Computed values

Zr2TaRu5B2 in P4/mbm, (100) surface by PET-MAD, on structures that it relaxed and DFT didn't (remark: on the Zr side of (100), with the saddle 1.97 eV below the gas) -> energy barrier for dissociating gaseous CO on the surface from a machine learning force field (MLFF), with structures optimised by the same model 0.00 eV
tungsten boride (W2B) in I4/mcm, (001) surface plane by PET-MAD, on structures that it relaxed and DFT didn't (remark: on the W side of (001), with the saddle 2.25 eV below the gas) -> energy barrier for dissociating gaseous CO on the surface from a machine learning force field (MLFF), with structures optimised by the same model 0.00 eV
tantalum aluminum carbide (Ta4AlC3) in P6_3/mmc, (0001) surface plane by PET-MAD, on structures that it relaxed and DFT didn't (remark: on the Ta side of (0001), with the saddle 1.26 eV below the gas) -> energy barrier for dissociating gaseous CO on the surface from a machine learning force field (MLFF), with structures optimised by the same model 0.00 eV